reaction Ni(tmeda)* → Ni* + tmeda* on Ni(111), tmeda: tetramethylethylenediamine by rev-vdW-DF2 (remark: this method missed its lab check; DFT didn't follow the whole path) => forward activation barrier from the adsorbed reactant 1.61 eV
an adlayer of C2H5 on Al-terminated γ-TiAl(110), 1.37 nm² cell by rev-vdW-DF2 (remark: not checked against measurements) => ΔEf per adsorbate at 0.7 nm^-2 vs. CH4(g) and H2(g), mean 1.26 eV
an isolated pair of neutral Y and Os atoms, lowest electronic state found, head-on collision, by centre-of-mass energy by scalar-relativistic ωB97M-V (remark: not checked against measurements) => distance of closest approach at 300 eV 0.942 Å, distance of closest approach at 1000 eV 0.707 Å, distance of closest approach at 3000 eV 0.519 Å
(0001) face of beta-Si3N4 carrying 6.0 silicon-hydrogen bonds and 6.0 NH groups per square nanometre, reaction Si-H* + SiMe3(NMe2) → Si-SiMe3* + HNMe2 (SiMe3(NMe2) = (dimethylamino)trimethylsilane), 1.50 nm² surface unit cell, gas-phase pressure of 10 Pa by transition-state theory on HSE06-D3(BJ)//r²SCAN+rVV10 (remark: r2SCAN+rVV10 missed its lab check on sticking probabilities; with estimated vibrations) => log₁₀ of the net reaction rate per surface site (s⁻¹) at 150 °C, side reactions ignored -26.1, log₁₀ of the net reaction rate per surface site (s⁻¹) at 250 °C, side reactions ignored -22.0, log₁₀ of the net reaction rate per surface site (s⁻¹) at 350 °C, side reactions ignored -19.3, log₁₀ of the net reaction rate per surface site (s⁻¹) at 450 °C, side reactions ignored -17.2
SiCH3* dissociation to CH3* and Si* on NiSi(111) with mixed Ni/Si termination by rev-vdW-DF2 => carbon-silicon distance in the activated complex (bond being broken) 2.24 Å, ν_imag of the transition state (magnitude, slab frozen) 240 cm⁻¹, total net Bader charge of the adsorbed species in the TS geometry -0.38 e, ZPE(TS) − ZPE(reactant state) -0.04 eV
polar orthorhombic (Pca21) ZrO2 with Sc on 6.25% of the cation sites and compensating vacancies on 1.56% of the O sites, (001) film at +2% biaxial strain, one quasi-random Zr30Sc2O63 cell, single domain, axis 1 the long one and 3 along the polarization as counted from fluorite by GGA-PBEsol (remark: not checked against measurements) => C11 248 GPa, C22 339 GPa, C33 332 GPa, C23 106 GPa, C13 76 GPa, C12 78 GPa
a-HfO2 (6.7 OH/nm²), reaction OH* + BuPO3H2 → O2P(OH)Bu* + H2O (BuPO3H2 = butylphosphonic acid), 1.19 nm² surface unit cell, gas-phase pressure of 10 Pa by transition-state theory on ωB97M-V//r²SCAN+rVV10 (remark: r2SCAN+rVV10 missed its lab check on sticking probabilities; a higher saddle may lie on the way; a lower path may exist; one patch of a glass that a learned potential made; with estimated vibrations) => Arrhenius activation energy referenced to the adsorbed state at 250 °C 0.09 eV, base-10 logarithm of the unimolecular rate constant from the adsorbed state in s⁻¹ at 250 °C 11.7, decadic logarithm of the reverse reaction rate constant, k in s⁻¹, at 250 °C 11.0, log10 of the reactive sticking coefficient at 250 °C 0.0
reaction hfac* → CHC(CF3)O* + CF3CO* on Ir(211), hfac: hexafluoroacetylacetonate by harmonic transition-state theory on rev-vdW-DF2 (remark: this method missed its lab check on barriers) => log10 k_fwd (s⁻¹) at 200 °C 7.0, log10 k_fwd (s⁻¹) at 300 °C 8.1, log10 k_fwd (s⁻¹) at 400 °C 8.9, log10 of the reverse rate coefficient in s⁻¹ per surface site at 300 °C, for unit coverages of the reacting species 3.1
titanium trialuminide (I4/mmm), D0_22 phase at stoichiometry by r²SCAN + transition-state theory with r²SCAN vibrations (remark: this method missed its lab check on diffusion in compounds) => activation energy for net-transport (non-tracer) diffusion of Ti in the basal plane at 300 °C 4.36 eV, lg(D⊥c/(cm²/s)) of Ti, net-transport non-tracer diffusivity, T = 100 °C -58.8, lg(D⊥c/(cm²/s)) of Ti, net-transport non-tracer diffusivity, T = 300 °C -38.3, lg(D⊥c/(cm²/s)) of Ti, net-transport non-tracer diffusivity, T = 400 °C -32.6, D0,⟂c(Ti), net-transport diffusion coefficient, not tracer 1 cm²/s, basal-plane activation volume ΔV* of the net-transport diffusion coefficient of Ti (not the tracer coefficient) 0.97 atomic volumes
gas-phase reaction NbF4(NMe2) → NbF4 + NMe2 by a collision-limit estimate on CCSD(T)//PBE0-D3(BJ) (remark: not checked against measurements) => log₁₀ of the upper-bound high-pressure-limit rate coefficient in s⁻¹ at 200 °C -14.7, log₁₀ of the upper-bound high-pressure-limit rate coefficient in s⁻¹ at 300 °C -8.7, log₁₀ of the upper-bound high-pressure-limit rate coefficient in s⁻¹ at 400 °C -4.6
clean (110) surface of tantalum, surface Ta atom (bonded to 14 Ta; 2.2 Å below the surface's top heavy atom; one of 16 alike) by PBEsol ΔSCF on r²SCAN+rVV10 geometries => Ta 4f7/2 core-level binding energy relative to EF (calibrated against one experimental peak) 21.59 eV, XPS chemical shift of Ta 4f7/2 from the substrate component 0.02 eV
clean Ge(111)-2×2 adatom surface, reaction PH3(g) → PH2* + H* (dissociative adsorption; PH2 goes to the Ge rest atom and H to the Ge adatom) at an adatom and the nearest rest atom (bare Ge and bare Ge), cell cross-section 1.66 nm² parallel to the surface by r²SCAN+rVV10 => zero-point energy correction to the activation energy from the adsorbed state -0.12 eV, zero-point correction to ETS, with the separated reactants as the zero of energy -0.04 eV, zero-point energy correction to the adsorption energy before reaction 0.08 eV, ΔE_ZPE of the product state, referenced to the separated reactants 0.03 eV
amorphous In-Ga-Zn-O (In:Ga:Zn = 1:3:6), O atom (neighbours Zn at 1.86 Å (which has 3 O), Ga at 1.89 Å (4 O), Zn at 1.95 Å (3 O), Zn at 2.17 Å (3 O); 2.7 Å from the defect) at an O vacancy (charge 0; the missing O was bonded to 1 Ga and 2 Zn; nearest metals Zn at 1.6 Å, Ga at 1.6 Å, Zn at 2.2 Å, Zn at 2.6 Å and Ga at 3.3 Å) by r²SCAN with a full core hole (remark: such values missed their lab check; a learned potential made the glass) => O K-edge absorption onset shift relative to the same atom without the defect -0.34 eV, centre-of-gravity shift of the O K-edge absorption spectrum with respect to the same atom in the defect-free cell 0.05 eV
BPSG dielectric containing three boron and two phosphorus atoms per 14 silicon atoms (represented by Si28B6P4O75), reaction B-O + H2O → B-OH + H-O of one molecule with one B-O bond, local environment of one typical 1.38 Å bond: 3 O around the attacked B, 1 B and 1 P around the departing O, with a 142° bond angle at the latter by r²SCAN+rVV10 (remark: this method missed its lab check on reaction energies; the glass is a bond-switching model) => ΔrG at 25 °C and gas partial pressures of 1 bar each 0.17 eV, ΔrG at 400 °C and gas partial pressures of 1 bar each 0.78 eV, ΔrG at 900 °C and gas partial pressures of 1 bar each 1.55 eV
gaseous WCl3(OH)⁻, quartet, anion of: trichloro(hydroxo)tungsten by ωB97X-D3(BJ) => Hirshfeld charge q(W) 0.29 e, algebraically smallest Hirshfeld charge of an individual chlorine atom -0.39 e, maximum Hirshfeld atomic charge q_max(Cl) -0.33 e, Hirshfeld charge on the OH ligand -0.23 e, W Hirshfeld spin population 2.54, minimum stockholder (Hirshfeld) spin population at an individual Cl atom 0.12
NH3 on the clean W-terminated WC(0001) surface, molecularly adsorbed at 1.14 per nm² by vdW-DF2 (remark: the same calculation in r2SCAN+rVV10 missed its lab check) => adsorption energy, negative when adsorption is favourable -0.98 eV
a free-standing (-111) film of 5 cation layers cut from monoclinic (P21/c) ZrO2, with 1 HF taken up on each face per 44 Å² cell by one-shot HSE06 on r²SCAN+rVV10 orbitals and geometries (remark: this method missed its lab check; sensitive to the arrangement of H; the k-mesh can miss a band edge) => mean bulk-based ionization potential (IP) of the top and bottom surfaces 7.48 eV
rhombohedral Sb2Te3 (R-3m), interstitial B by r²SCAN+rVV10 with HSE06 band edges (remark: a charge may not be stable; a lower state may be missing; a further charge may be stable; this method missed its lab check) => most positive thermodynamically stable charge state 3 e
H-adsorbed monolayer MoS2 at a coverage of 1.4 H nm⁻², simulation cell with a 1.40 nm² cross-section parallel to the surface by r²SCAN+rVV10 (remark: from a provisional projection) => mean ICOHP of the intact S–Mo back bonds before modification, for surface S bonded to 1 H of the added atoms -3.46 eV, mean ICOHP of the intact S–Mo back bonds after modification, for surface S bonded to 1 added H -2.82 eV
P21/c Hf0.5Zr0.5O2 with 6.25% of the cations replaced by Sn, σ = 0, single SQS configuration, Hf15Zr15Sn2O64 by HSE (remark: not checked against measurements) => calculated band gap Eg (counting any defect levels) 5.2 eV
O at the [1-10]-tilt Σ3 (111) symmetric grain boundary in bcc Mo, interstitial segregant, 2.91 atoms/nm² of boundary by LAK + Landauer transport (remark: the same calculation in r2SCAN missed its lab check on pure metals' clean boundaries) => excess specific resistance relative to the clean boundary 0.006 fΩ m², RA product 0.810 fΩ m², 1 − T̄ (T̄ = mean electron transmission probability) 48.5 %, ballistic Landauer conductance per unit area 0.5989 ×10¹⁵ S/m²
elementary step AlClI3* + * → AlClI2* + I* on Al3Ta(110) with Al termination by rev-vdW-DF2 (remark: this method missed its lab check; a bond is so stretched that an adsorbate may be little more than its pieces) => forward activation barrier from the adsorbed reactant 0.03 eV
pair of neutral Ag and Sn atoms in vacuum, zero of energy at infinitely separated atoms, lowest electronic state obtained by scalar-relativistic Hartree-Fock (remark: not checked against measurements) => pair potential V(r) at r = 2.4 Å -0.055 eV
alpha-gallium(III) nitride, vacancy-scandium pair (Va_N–Sc_Ga), μ_tot(q = +2) = 1 μB, μ_tot(q = +1) = 0 μB by r²SCAN + one-dimensional multiphonon theory with HSE06 coupling (remark: one charge would lose its carrier to a band; such values missed their lab check badly, and real capture can be far faster) => σp(T = 300 K) for direct multiphonon capture of a hole at a defect of charge +1 1.9e-21 cm²